First-principles data

At the DFT-HSE06 level, tetragonal MgAt<sub>2</sub> (space group I-42d, No. 122) shows a CBM effective mass of 0.25 m_0.

According to DFT-PBEsol, rhombohedral Ag<sub>4</sub>CuCl<sub>5</sub> (space group R3m, No. 160) (remark: doubtful: the gap is so narrow that the bands may be inverted) has a CBM effective mass of 0.22 m_0.